Simulation summary

compound & space group & functional & remark & atomic volume [Å^3/atom] \\
\hline
La2Rh2Au & No. 10 & MACE-MPA-0 (machine-learned potential) & - & 23.5 \\
PdAuCu2Sn2 & No. 74 & PET-OMat-S (machine-learned potential) & - & 18.0 \\
HfZrTi2Ge2 & No. 42 & DFT (r2SCAN) & - & 17.9 \\
NbMo & No. 129 & r2SCAN+SOC & - & 16.7 \\
CoCuAl2 & No. 225 & SevenNet-0 (machine-learned potential) & - & 12.2 \\
TaMoRuRh5 & No. 38 & DFT-PBEsol & - & 14.0 \\
Cu2CdSiO4 & Pmn21 & DFT-PBEsol & - & 11.8 \\
CdPbHg2Zn2S6 & No. 1 & PET-OMAD-S+D3(BJ) (machine-learned potential) & - & 19.9 \\
OsO2BrCl & No. 42 & r2SCAN+D3(BJ) & - & 19.8 \\
In2ZrCl6 & No. 12 & PET-MAD-S 1.6 (machine-learned potential) & doubtful & 29.2 \\
WMoRu5Ag & Amm2 & HISS & - & 14.0 \\
B2PN & No. 38 & GFN1-xTB (tight binding) & - & 11.8 \\
V18Cu2NiP3 & No. 143 & DFT-PBEsol & - & 12.2 \\
half-Heusler ScRhTe & - & DFT (r2SCAN) & - & 20.7 \\
TiCo8 & No. 12 & MACE-MPA-0 (machine-learned potential) & - & 11.4 \\
Sc2Ga3AlN6 & No. 65 & DFT (r2SCAN) & - & 10.0 \\